* vapor-phase conversion of TiF4 and SiH3 into TiF3 and SiH3F by an abstraction mechanism: PW6B95-D3(BJ)//ωB97X-D3(BJ) (remark: the same calculation in ωB97M-V missed its lab check on transition metals' reaction enthalpies) ΔrH(298 K) -84.7 kJ mol⁻¹
* the aqueous equilibrium [In(H3SiO4)(H2O)5]²⁺ ⇌ [In(H3SiO4)(OH)(H2O)4]⁺ + H⁺, ligand, in any protonation state: silicate: PBE0-D3(BJ)/SMD//B3LYP-D4 with no outer waters and a literature proton hydration energy (remark: the same calculation in ωB97M-V/SMD missed its lab check; the method's mean absolute error on like measurements is 4.1 log units) pKa (25 °C) 2.7
* In2O3 (amorphous), 12 non-hydroxyl O atoms (those within 4 Å of the defect) at interstitial H (charge +1; as a hydroxyl; nearest metals In at 2.6 Å, In at 2.6 Å, In at 2.9 Å, In at 3.0 Å and In at 3.2 Å): r2SCAN (remark: not checked against measurements; a learned potential made the glass; without the cell's charged background, about 0.2 eV higher per unit of positive charge) mean O 1s ΔBE (initial state, same atoms, defective minus defect-free) 0.11 eV
* Ir(111) with a quarter monolayer of O adsorbed at fcc hollows in a (2×2) pattern, Cl atom (bonded to Si, and to Ir of the surface) of intact adsorbed SiMe3Cl, adsorbed at an areal density of 0.98/nm²: r2SCAN on r2SCAN+rVV10 geometries (remark: at best metastable, as a reacted form is lower) atoms-in-molecules (AIM) charge on Cl in the ground state -0.66 e, atoms-in-molecules (AIM) charge on Cl with the core vacancy present and its charge counted -0.07 e, adsorbate Bader electron gain in the core-hole state (overstates charge transfer) 0.36